Formula, System, Theory, Remark, "O 1s XPS shift due to final-state effects, measured from the substrate's own peak [eV]"
hydroxylated w-ZnO(0001) with a bridging OH coverage of 5.6 nm⁻², "O atom (bonded to H and C, and to Zn of the surface; accepting an H bond from O, donating an H bond to O) of intact adsorbed EtOH, surface coverage 0.92 nm⁻²", r²SCAN ΔSCF on r²SCAN+rVV10 geometries, "the slab has an unscreened polarization field; at best metastable, as a reacted form is lower; a bond of the surface opens", 1.26